DFT results

crystal	space group	method	remark	energy of mixing from MoRh2Cu and MoCo2Cu in the I4/mmm structure [meV/atom]
MoCoRhCu	I$\bar{4}$m2, no. 119	r2SCAN-L	doubtful: it includes the strain energy of another functional's geometry	20.67